compound; case; functional; electronic energy of the quartet relative to the doublet [eV]
gaseous Co(acac)(C2H4)⁻; doublet, anion of: (acetylacetonato)(ethylene)cobalt; r²SCAN-D4//ωB97X-D3(BJ); 0.27